DFT-r2SCAN predicts that Be2CaF6 [P2] has a theoretical energy gap of 8.79 eV.